{"formula": "wurtzite AlN", "sg": "P63mc", "case": "Zn on Al's site next to Zn on Al's site, charge 0, spin 1, about Cs symmetry, nucleus: Al with 4 N at 1.87 to 1.90 Å, 4.38 Å from the atom with the most spin, mean of 2 alike", "xc": "DD-PBE0 on HSE06 geometries", "remark": "sensitive to the k-mesh", "e²qQ/h of ²⁷Al [MHz]": 4.84, "Voronoi spin population of the atom [electrons]": -0.002}
{"formula": "zircon-type ZrSiO₄", "case": "Y_{Zr}–Y_{Zr} complex, minimum-energy configuration at every charge state", "xc": "hybrid DFT (HSE06)", "remark": "the spin is unsure; the supercell may bias an open shell's anisotropy; not checked against measurements", "defect level E(0/-1) − E_v, hydrostatic strain with ΔV/V₀ = -1.5% [eV]": 0.507, "defect level E(0/-1) − E_v, hydrostatic strain with ΔV/V₀ = +1.5% [eV]": 0.519, "defect level E(0/-1) − E_v, (001) biaxial strain of -2% [eV]": 0.454, "defect level E(0/-1) − E_v, (001) biaxial strain of +2% [eV]": 0.534, "CTL (0/-1) from the valence band edge at -1% strain, [100] uniaxial loading, most favourable orientation [eV]": 0.537, "CTL (0/-1) from the valence band edge at +1% strain, [100] uniaxial loading, most favourable orientation [eV]": 0.552}
{"formula": "aqueous cleavage of the Si-O bond of Si(NH2)2(OH)-OSiH3 (a cluster model of silicon oxynitride) by HO2⁻ (keeping its O-O bond)", "case": "extra explicit waters: 3, etchant: 1 M, mechanism: associative, path: alternative to the lowest found", "xc": "LC-ωPBE-D3(BJ)/SMD//B3LYP-D4", "remark": "this method missed its lab check", "Gibbs energy of activation at 25 °C taken as the largest increase from the reactants or any preceding minimum [kJ/mol]": 66.0}
{"formula": "IrO2", "sg": "P42/mnm", "case": "P migration by the interstitial mechanism", "xc": "r²SCAN+rVV10 on rescaled r²SCAN geometries", "remark": "not checked against measurements; reaching this path from the most stable site may cost more", "3D migration energy barrier E_m without zero-point correction [eV]": 2.95, "E_m for 3D diffusion (incl. r2SCAN ZPE) [eV]": 2.91}
{"formula": "HfO2", "sg": "Pca21", "case": "C on O's site next to C on O's site, charge +1, spin 1/2, on the O site with 4 Hf at a mean 2.18 Å and the O site with 4 Hf at a mean 2.18 Å, about C1 symmetry, nucleus: Hf with 5 O at 2.03 to 2.22 Å and 2 C at 2.23 to 2.26 Å, 2.23 Å from the atom with the most spin", "xc": "hybrid DFT (HSE06)", "remark": "hardly checked against measurements for such a metal; the electron may be partly the host's own; the orbital term is left out, and may be large; the isotropic part lacks core polarization", "hafnium-177 hyperfine interaction tensor eigenvalue closest to zero [MHz]": -7.93, "¹⁷⁷Hf principal hyperfine coupling constant (middle by magnitude) [MHz]": -32.7, "largest-magnitude principal value of the ¹⁷⁷Hf hyperfine tensor [MHz]": -40.5}
{"formula": "a-InGaZnO₄ cooled at a rate of 3 × 10¹² K/s", "case": "O atom (neighbours Ga at 1.93 Å (which has 5 O), Ga at 1.99 Å (5 O), In at 2.26 Å (6 O), In at 2.27 Å (6 O); 1.67 Å from the defect) at an O vacancy (charge +2; the missing O was bonded to 3 Ga; nearest metals Ga at 1.6 Å, Ga at 2.1 Å, Ga at 2.7 Å, Ga at 2.7 Å and In at 3.2 Å), 1 eV broadening applied, energy calibrant: measured ZnO peak", "xc": "r²SCAN with a full core hole", "remark": "such values missed their lab check; a learned potential made the glass; includes a lasting rearrangement of the glass", "O K-edge onset energy (σ = 0.25 Mb) [eV]": 532.16, "O K-edge absorption centroid position in the 528–548 eV window [eV]": 538.88, "X-ray absorption peak energy E_p (O K edge, 1st of 2 peaks) [eV]": 533.8, "O K-edge photoabsorption peak location (no. 2 of 2) [eV]": 540.8}
{"formula": "zinc-blende GaP", "case": "V_{Ga}–Si_{Ga} complex, charge 0, spin 1, about Cs symmetry, nucleus: P with 1 Si at 2.23 Å and 2 Ga at 2.38 Å, 3.69 Å from the atom with the most spin", "xc": "hybrid DFT (HSE06)", "remark": "rough, as it's sensitive to the k-mesh; the isotropic part lacks core polarization", "³¹P principal hyperfine coupling constant (smallest in magnitude) [MHz]": 38.6, "³¹P principal hyperfine coupling constant (intermediate in magnitude) [MHz]": 40.9, "largest-magnitude eigenvalue of A(³¹P) [MHz]": 67.1}
{"formula": "AlSb", "sg": "F-43m", "case": "interstitial Cu at the Sb core of the 30° Shockley partial, Burgers vector 1/6⟨112⟩, line along ⟨110⟩, glide plane (111), core structure: glide set, with its core atoms paired along the line, one defect per 17.5 Å of line", "xc": "HSE06 on r²SCAN geometries", "remark": "the same calculation in r2SCAN missed its lab check in Si; the clean core has a lower form, which was corrected for; includes the potential of a charged line, which depends on the cell", "dislocation binding energy with the Fermi level at the middle of the band gap, positive if attractive, defect charge +1 in the bulk and -1 at the dislocation core [eV]": 1.19, "defect–dislocation interaction energy at defect charge q = +1, with attraction counted as positive [eV]": 0.01, "defect–dislocation interaction energy at defect charge q = -1, with attraction counted as positive [eV]": 1.89}
{"formula": "TiTaN2", "sg": "I41/amd", "case": "F migration by the interstitial mechanism", "xc": "PBEsol on rescaled r²SCAN geometries", "remark": "not checked against measurements; the real crystal is probably full of vacancies, unlike this ideal one", "E_m in the (001) plane (w/o ZPE) [eV]": 0.87, "energy barrier to diffusion parallel to the (001) plane with zero-point vibrational energy from r2SCAN [eV]": 0.86}
{"formula": "substrate-free ZrO₂ film with a thickness of 6 cation layers, cut parallel to the (001) plane of the polar Pca21 crystal", "case": "polar axis [001], 1×2 slab with 2 OH⁻ added to the positively poled face and 2 H⁺ to the negatively poled face, 1 Zr replaced by Ca and 1 O removed per 53 Å² cell, Ca in the outermost cation layer of the negatively poled face", "xc": "one-shot HSE06 on r²SCAN+rVV10 orbitals and geometries", "remark": "not checked against measurements; includes a lasting rearrangement of the host; sensitive to the arrangement of H; the k-mesh can miss a band edge", "ionization energy at the positive polar face [eV]": 7.32, "ionization energy of the negative polar surface [eV]": 7.31, "EA (positive polar face) [eV]": 2.22, "EA (negative polar face) [eV]": 2.20, "theoretical band gap (counting any surface states) [eV]": 5.11}
{"formula": "alpha-Al₂O₃", "sg": "R3̄c", "case": "vanadium substitutional on Al, charge -1, spin 3/2, about C3 symmetry, nucleus: V with 6 O at 2.03 to 2.08 Å, part of the defect and with the most spin", "xc": "r²SCAN on HSE06 geometries", "remark": "not checked against measurements", "C_Q(⁵¹V) [MHz]": -0.62}
{"formula": "transition structure for formation of BH₃ and SiH₃CH₃ via gas-phase ligand exchange of BH₂CH₃ with SiH₄", "case": "via the spin-singlet route", "xc": "ωB97X-D3(BJ)", "length of the B-C bond being cleaved [Å]": 1.85, "Mayer bond order (MBO) of the B–C bond being broken": 0.54, "length of the Si-H bond being cleaved [Å]": 1.88, "Mayer bond order (MBO) of the Si–H bond being broken": 0.27, "r(B–H) for the bond being formed [Å]": 1.22, "MBO of the forming B–H bond": 0.67}
{"formula": "(0001)-oriented β-Si₃N₄ with 6.0 NH₂ and 6.0 NH surface species per nm²", "case": "band of the Si-C stretch of CH3 bonded to Si (mixed with the symmetric Si-N stretch of NH bonded to two Si; one mode per cell) at the reacting site after the step N-H* + SiMe3Cl → N-SiMe3* + HCl, simulation cell of 1.5 nm²", "xc": "DFT (PBEsol)", "remark": "such values missed their lab check in r2SCAN+rVV10; the product may have lower forms; less sure, as it couples to atoms that were held", "wave number (harmonic) [cm-1]": 686}
{"formula": "bare hexagonal La₂O₃(0001) surface", "case": "O atom (bonded to C, and to La of the surface; accepting an H bond from O) of intact adsorbed acetylacetone (enol), surface coverage 0.83 nm⁻²", "xc": "r²SCAN on r²SCAN+rVV10 geometries", "remark": "at best metastable, as a reacted form is lower; a little less sure, as it converged slowly", "Q_Bader of O (final state, incl. core-hole charge) [e]": -0.75, "screening electrons gained by the adsorbate with the core hole (Bader count, which overstates charge transfer)": 0.21}
{"formula": "bare Ir(111) surface", "case": "ordered monolayer of the amine C12H27N (R-NH2 → RNH2*, R = dodecyl), 3.93 molecules/nm², 1 per cell", "xc": "BEEF-vdW on rev-vdW-DF2 geometries", "remark": "not checked against measurements", "WF of the uncoated surface [eV]": 5.72}
{"formula": "amorphous Ga₂O₃", "case": "O atom (bonded to 3 Ga; 2.67 Å from the defect) at an O vacancy holding one H (charge +1; as H on metal; the missing O was bonded to 3 Ga; nearest metals Ga at 2.0 Å, Ga at 2.0 Å, Ga at 2.2 Å, Ga at 3.1 Å and Ga at 3.3 Å)", "xc": "LAK on r²SCAN geometries", "remark": "such values missed their lab check; a learned potential made the glass", "oxygen-17 quadrupolar coupling C_Q [MHz]": 4.29}
{"formula": "Sn(HPO₄)(OH)(H₂O)⁻ (aq)", "case": "distorted trigonal pyramidal, singlet, ligand bound by 1 phosphoryl O, protonated at phosphoryl O; ligand, in any protonation state: phosphate", "xc": "ωB97M-V/SMD//B3LYP-D4 with no outer waters", "IAO net charge q(Sn) [e]": 1.14, "intrinsic atomic orbital (IAO) charge of the HPO₄ ligand [e]": -1.64, "q_IAO(OH ligand) [e]": -0.55, "OH2 ligand group charge from intrinsic atomic orbital analysis [e]": 0.04, "most positive H atomic charge (IAO) [e]": 0.418}
{"formula": "α-cristobalite SiO₂(101) bearing 2.4 OSiMe3 groups and 2.4 OH groups per nm²", "case": "reaction O-H* + ZnEt2 → O-ZnEt* + C2H6 (first ligand exchange), simulation cell of area 1.63 nm²", "xc": "transition-state theory on RPBE//r²SCAN+rVV10", "remark": "r2SCAN+rVV10 missed its lab check on barriers", "base-10 logarithm of the forward reaction rate (s⁻¹ per vacant site) for the gaseous reactant at 1 Torr and 100 °C": -27.1, "base-10 logarithm of the forward reaction rate (s⁻¹ per vacant site) for the gaseous reactant at 1 Torr and 200 °C": -21.5, "base-10 logarithm of the forward reaction rate (s⁻¹ per vacant site) for the gaseous reactant at 1 Torr and 300 °C": -17.9, "base-10 logarithm of the forward reaction rate (s⁻¹ per vacant site) for the gaseous reactant at 1 Torr and 400 °C": -15.3}
{"formula": "RuCl₂(CO)₃* → RuCl(CO)₃* + Cl* on Ru(0001) precovered with 9.8 H/nm²", "case": "A = 1.02 nm²", "xc": "rev-vdW-DF2", "remark": "this method missed its lab check on clean surfaces' barriers", "activation barrier relative to the adsorbed reactant [eV]": 0.08, "saddle-point energy with respect to the gaseous reactant [eV]": -3.54, "change in transition-state energy from the clean surface, with both energies relative to the gas [eV]": 1.26}
{"formula": "cubic Si", "sg": "Fd3̄m", "case": "Cr on Si's site at the 90° Shockley partial, Burgers vector 1/6⟨112⟩, line along ⟨110⟩, glide plane (111), core structure: glide set, with the single-period reconstruction, one defect per 15.4 Å of line", "xc": "dielectric-dependent r²SCAN hybrid on r²SCAN geometries", "remark": "the same calculation in r2SCAN missed its lab check", "dislocation binding energy with the Fermi level at the middle of the band gap, positive if attractive, defect charge 0 in the bulk and -1 at the dislocation core [eV]": 1.20}
{"formula": "the gas-phase protolysis SnCl2I2 + HI → SnClI3 + HCl", "xc": "ωB97M-V//ωB97X-D3(BJ)", "reaction enthalpy ΔH_r (298 K) [kJ/mol]": -19.8, "reaction Gibbs free energy (T = 100 °C, p = 1 bar) [kJ/mol]": -16.2, "reaction Gibbs free energy (T = 200 °C, p = 1 bar) [kJ/mol]": -15.0, "reaction Gibbs free energy (T = 300 °C, p = 1 bar) [kJ/mol]": -13.7, "reaction Gibbs free energy (T = 400 °C, p = 1 bar) [kJ/mol]": -12.3}
{"formula": "aqueous [Ce(H2NSO3)(H2O)8]²⁺", "case": "tricapped trigonal prismatic, doublet, ligand bound by 1 sulfuryl O; ligand, in any protonation state: sulfamate", "xc": "ωB97M-V/SMD//B3LYP-D4 with no outer waters", "HOMO eigenvalue [eV]": -9.237, "E(LUMO) (may correspond to a diffuse state) [eV]": 0.229, "solvation free energy (continuum model) [kJ/mol]": -1006.9, "total dipole moment (COM origin) [D]": 21.13}
{"formula": "a free-standing (111) film of 6 cation layers cut from polar orthorhombic (Pca21) HfO2", "case": "polar axis c, with 1 × (OH⁻ added on the positive face and H⁺ added on the negative face), doped with 1 La for Hf and 1 interstitial H per 45 Å² cell, dopants in the outermost cation layer at the polarization's negative face", "xc": "r²SCAN+rVV10", "remark": "not checked against measurements", "energy to dissolve hexagonal La₂O₃ along with H₂O in the host and precipitate monoclinic HfO₂ [eV per La]": -1.893}
{"formula": "α-Ga₂O₃ (R-3c) doped with Cl on 1.04% of the O sites (6.5×10²⁰ cm⁻³)", "case": "periodically doped with neutral impurities, r2SCAN cell parameters from before doping, excluding SOC", "xc": "DFT (r2SCAN)", "remark": "the same calculation in HSE06 missed its lab check", "electron optical mass (pristine host, rigid-band model, same carrier concentration) [m₀]": 0.374, "unscreened ħω_p (undoped host, rigid bands, same electron concentration) [eV]": 1.55}
{"formula": "(111) surface of germanium with every outermost atom terminated by a single hydrogen atom", "case": "etch step F2(g) → F (on a further Ge) + F (on the site's own Ge), with the surface's Ge-Ge and Ge-Ge (the named bond) parted, and Ge-H formed (the first reaction of F2 near the Ge-Ge back bond of (*Ge)3GeH), in-plane cell area of 1.25 nm²", "xc": "r²SCAN+rVV10", "remark": "not checked against measurements", "energy of reaction (infinitely separated reactants to product) [eV]": -4.19}
{"formula": "NO/porous graphene (one molecule, free-standing sheet, one C6 ring removed, 6 rim atoms with one H each)", "xc": "rev-vdW-DF2 on r²SCAN+rVV10 geometries", "remark": "r2SCAN+rVV10 missed its lab check on the few such cases measured; bonds of the sheet break open; the molecule pulls one of the sheet's atoms from its place; one such state, which may not be the lowest", "chemisorbed-state energy referenced to the gas phase [eV]": 0.143}
{"formula": "substrate-free Hf₀.₅Zr₀.₅O₂ film with a thickness of 6 cation layers, cut parallel to the (001) plane of the polar Pca21 crystal", "case": "polar axis c, Hf and Zr in alternate planes, 1×2 cell, with 2 × (OH⁻ added on the positive face and H⁺ added on the negative face), doped with 1 La for Hf and 1 F for O per 53 Å² cell, dopants in the middle layers", "xc": "LDA on r²SCAN+rVV10 geometries", "remark": "not checked against measurements; includes a lasting rearrangement of the host; includes a rearrangement of a face; sensitive to the arrangement of H; its sign can depend on which middle layer the dopants took", "doping-induced change in the vacuum level difference (positive polar surface minus negative polar surface) [eV]": 0.33}
{"formula": "amorphous In-Ga-Zn oxide (In:Ga:Zn = 1:3:6)", "case": "Zn atom (bonded to 4 O and 1 H; to 4 O without the defect; 1.83 Å from the defect) at interstitial H (charge -1; as H on metal; nearest metals Zn at 1.6 Å, Zn at 1.8 Å, Ga at 2.5 Å, Zn at 3.1 Å and Zn at 3.3 Å)", "xc": "HSE06 on r²SCAN geometries", "remark": "such values missed their lab check; a learned potential made the glass; usually not the lowest form at this charge; the sign means little, as η is near 1", "⁶⁷Zn NMR quadrupolar coupling parameter C_Q [MHz]": -11.4}
{"formula": "amorphous La2Si2O7", "case": "reaction La-O + NH3 → La-NH2 + H-O of one molecule with one La-O bond, at one 2.64 Å bond picked as typical, with the attacked La bonded to 8 O, and the leaving O to 1 Si and 3 La at angles of 94°, 98° and 113° to the bond", "xc": "PBE0-D3(BJ) on r²SCAN+rVV10 geometries", "remark": "barely checked against measurements; a learned potential made the glass; other bonds change too; probably about 0.2 eV too low, to judge by coupled cluster on molecules; the search is unsure in glasses with a metal; the attacked bond doesn't fully break; a higher saddle may lie on the way", "transition-state energy relative to the gas-phase molecule and pristine glass [eV]": 1.63, "E_TS − E(lowest state of the molecule beside the bond) [eV]": 1.54}
{"formula": "a-Ta₂O₅", "case": "one triplet O2 molecule, at one cell's bottleneck, in a ring of 6 Ta and 6 O atoms, centred 1.8 Å from the nearest atom of the undisturbed glass, closest contact O to O 2.25 Å", "xc": "r²SCAN on r²SCAN+rVV10 geometries", "remark": "not checked against measurements; a learned potential made the glass; bonds of the glass change; the search can miss sites where the gas takes an electron or reacts; the barrier is only a lower bound for its path; one of the path's saddles is unconfirmed, so the barrier may be too low; a lower path may be missing", "percolation barrier for permeation through the glass, measured from the free gas [eV]": 3.54, "percolation barrier for diffusion through the glass, measured from the deepest site [eV]": 2.82}
{"formula": "amorphous In-Ga-Zn-O (In:Ga:Zn = 2:3:1)", "case": "O atom (bonded to 1 In and 2 Ga; 3.82 Å from the defect) at an O vacancy (charge +2; the missing O was bonded to 2 In, 1 Ga and 1 Zn; nearest metals In at 2.0 Å, Zn at 2.0 Å, In at 2.4 Å, Ga at 2.6 Å and Ga at 3.6 Å)", "xc": "LAK on r²SCAN geometries", "remark": "such values missed their lab check; a learned potential made the glass", "oxygen-17 quadrupolar coupling C_Q [MHz]": 4.66}
{"formula": "tetragonal RuO₂", "sg": "P4₂/mnm", "case": "S trapped at a vacancy of Ru, S neighboring 3 O, incl. Ru vacancy formation, μ_S from H₂S with H₂ as product, μ_Ru from pure Ru", "xc": "RPBE on rescaled r²SCAN geometries", "remark": "not checked against measurements; run without spin, though r2SCAN would give the crystal moments", "E_sol (no ZPE) [eV]": 2.64, "dissolution energy with r2SCAN zero-point correction [eV]": 2.60}